Compound & Symmetry & Case & experiment & Functional & Remark & Result \\
\hline
hafnium oxide & Pbcn & - & HfO2 (phase not stated): electronic permittivity = 4 (refractive index squared), refractive index = 1.95 (infrared) & r²SCAN & - & relative permittivity ε$_r$ (electronic contribution, averaged over directions) 4.384; n$_{avg}$ (long-wavelength limit, mean over directions) 2.094 \\
CsGeI3 & R3m & +1% biaxial strain in the (11-20) plane, other dimensions held & - & PBEsol & doubtful & relative permittivity ε$_r$ (electronic contribution, averaged over directions) 7.467; n$_{avg}$ (long-wavelength limit, mean over directions) 2.733 \\
YInO3 & R3c & - & - & PBE & - & relative permittivity ε$_r$ (electronic contribution, averaged over directions) 4.422; n$_{avg}$ (long-wavelength limit, mean over directions) 2.103; signed birefringence (n$_ε$ − n$_ω$) -0.055 \\
PbNbAsO6 & P312 & - & - & PBE & doubtful & relative permittivity ε$_r$ (electronic contribution, averaged over directions) 5.173; n$_{avg}$ (long-wavelength limit, mean over directions) 2.274 \\